First-principles data

## bare Cu(100) surface, surface Cu atom (bonded to 8 Cu, and to Cl and Zr of the adsorbate; 0.1 Å above the adsorbate-free surface's top heavy atom; one of 4 alike) beside intact adsorbed ZrCl4, θ = 0.99 nm⁻²
r²SCAN on r²SCAN+rVV10 geometries results
ground-state partial charge on Cu from Bader analysis: 0.14 e
Q_Bader of Cu (final state, incl. core-hole charge): 0.63 e